bare Ir(111) surface, surface Ir atom (bonded to 9 Ir, and to Ti of the adsorbate; 0.1 Å above the adsorbate-free surface's top heavy atom) beside the adsorbed product of the step TiCl4 → TiCl3* + Cl*, coverage = 0.98/nm2 by r2SCAN ΔSCF on r2SCAN+rVV10 geometries (remark: its lab check passed, but had no case like this; the product may have lower forms) -> Ir 4f7/2 binding energy (referenced to the Fermi level, calibrated to one measured line) 60.56 eV, Ir 4f7/2 CLS relative to the substrate component -0.25 eV, Ir 4f7/2 XPS shift due to initial-state effects, measured from the substrate's own peak -0.46 eV, final-state (screening) contribution to the Ir 4f7/2 binding energy shift from the substrate line 0.21 eV